First-principles data

* rhombohedral dibarium nitride (R-3m): DFT-r2SCAN width of the energy window where the principal components of Re ε differ in sign 0.33 eV, chroma √(a*² + b*²) 5, CIELAB L* 60, a* -4, CIELAB b* -2, lowest of the three principal plasma energies 0.60 eV
* orthorhombic As₆AuBiP₈ (Pnma), temperature: 300: Boltzmann equation in PET-MAD, on a structure that the potential relaxed and DFT didn't average lattice thermal conductivity at 300 K from the Boltzmann transport equation with a machine-learned potential 0.66 W/(m K), κ_ph at 300 K along the most thermally conductive direction, from the BTE using a machine learning potential (MLP) 1.72 W/(m K), min. principal κ_L (300 K, BTE, MLIP) 0.13 W/(m K), max-to-min anisotropy ratio of the phonon thermal conductivity at 300 K from BTE calculations with a machine-learned force field 13.63, isotopically pure mean κ_L at 300 K (MLIP, BTE) 0.66 W/(m K), mean relative phonon linewidth at 300 K (BTE, machine-learning potential) 6.5 %
* tetragonal SnZr₇ (P4/mmm): DFT-r2SCAN lowest principal value of ρ_e-ph at 300 K from the r2SCAN functional 78.46 μΩ-cm, ρ_max/ρ_min over crystal directions in r2SCAN 1.32, ρ_ph(77 K) from Ziman's formula with r2SCAN 16.15 μΩ-cm, r2SCAN phonon-limited TCR at 300 K 0.35 % per K, electron transport lifetime τ_tr at 300 K (Drude model, r2SCAN) 5.8 fs, intraband plasma energy at the r2SCAN level 3.14 eV
* tetragonal Ba₂O₆PaSc (I4/m): r2SCAN, of the electrons alone, at long wavelengths refractive index (RI) 2.078, optical anisotropy Δn 0.018
* LiBe2AlTe4 (I-4): DFT-HSE06 theoretical E_g^dir 2.70 eV
* tetragonal Ag₂MgPd (P4/mmm): DFT-r2SCAN D_calc 8.75 g/cm3, energy above the lowest-energy combination of other phases 41 meV per atom, cohesive energy 3.21 eV per atom, total DOS at the Fermi energy 0.24 per eV per atom
* Be (R-3m): r2SCAN+rVV10 enthalpy of formation 0.01 eV per atom
* tetragonal Cs₂Po₆Tl (I4/mmm): r2SCAN+rVV10, for the best-conducting or the mean polarisation lowest plasmon energy for the electric field along the most conductive direction or averaged over directions 10.21 eV